Computed values

PW91 predicts that CuAu-ordered Al0.5Ga0.5N (remark: doubtful: it includes the strain energy of another functional's geometry) has a mixing energy relative to GaN and AlN in the F-43m structure of 1.770 meV atom⁻¹.

DFT-LDA gives a silicon dopant on an aluminum site (site 1 of 2) in ordered Ga0.5Al0.5As0.25Sb0.75 [No. 160] (1 out of 8) (remark: doubtful) a DOS near EF (about ±0.4 eV) of 0.100 states/eV per atom.